First-principles data

orthorhombic TiAl [Pmma]; RPA@r2SCAN; formation energy: -0.37 eV per atom; vs experimental value: TiAl (P4/mmm): formation enthalpy -75.32 kJ/mol
Y3PtGa3Si2 [P-62m]; DFT (PBEsol); formation energy: -0.87 eV per atom
rhombohedral Cd₃HgSeTe₃ [R3m]; PET-OMAD-S (machine-learned potential); formation energy: -0.34 eV per atom
rhombohedral ScTiFeRe₃ [R3m]; r2SCAN meta-GGA; formation energy: -0.27 eV per atom
orthorhombic Sr₂BeAs₂ [Cmc2₁]; rMS-RPBEl; formation energy: -0.91 eV per atom
Sn2Ge5C [R3m]; r2SCAN meta-GGA; formation energy: 0.45 eV per atom
BaCd2AuZn [I4mm]; r2SCAN meta-GGA; formation energy: -0.42 eV per atom
monoclinic BaSr₂NiS₃O [C2/c]; GAM (remark: doubtful: it includes the strain energy of another functional's geometry); formation energy: -1.32 eV per atom
Hg3Zn2STe4 [Cm]; DFT (PBEsol); formation energy: -0.26 eV per atom
GePbC3 [R-3m]; r2SCAN meta-GGA (remark: doubtful: it includes the strain energy of another functional's geometry); formation energy: 1.18 eV per atom
tetragonal ZrInAl₂ [P4/mmm]; optB88-vdW; formation energy: -0.31 eV per atom
Sr4Te3 [R-3m]; r2SCAN+rVV10; formation energy: -1.70 eV per atom
Cr6N [P-31m]; DFT (PBEsol); formation energy: -0.05 eV per atom
trigonal CsGeO₆I [P312]; HSE06 hybrid DFT; formation energy: -1.10 eV per atom
monoclinic Ba₄SbAs₃O₁₄ [C2/m]; r2SCAN meta-GGA; formation energy: -2.01 eV per atom
TiZrSn2As2 [P4mm]; vdW-DF3-opt1 (remark: doubtful: it includes the strain energy of another functional's geometry); formation energy: -0.44 eV per atom
hexagonal PdIrGe [P6₃mc]; MS1; formation energy: -0.30 eV per atom
hexagonal CoBi [P6₃/mmc]; DFT (PBEsol); formation energy: 0.17 eV per atom
Ba3Li2Zn [P4/mmm]; PET-OMAD-S (machine-learned potential); formation energy: -0.02 eV per atom
tetragonal Ir₃Ge [I4/mcm]; DFT-LDA; formation energy: -0.11 eV per atom
Al2Te5 [Cmc21]; DFT-LDA (remark: doubtful: it includes the strain energy of another functional's geometry); formation energy: -0.27 eV per atom
tetragonal AlO [I4/mmm]; RPA@r2SCAN; formation energy: -2.65 eV per atom
monoclinic Ba₂SrPd₆Sn₃ [C2/m]; r2SCAN meta-GGA; formation energy: -0.73 eV per atom
tetragonal Ag₂HgGeTe₄ [I4̄2m]; PBEsol+D3(BJ) (remark: doubtful: it includes the strain energy of another functional's geometry); formation energy: 0.05 eV per atom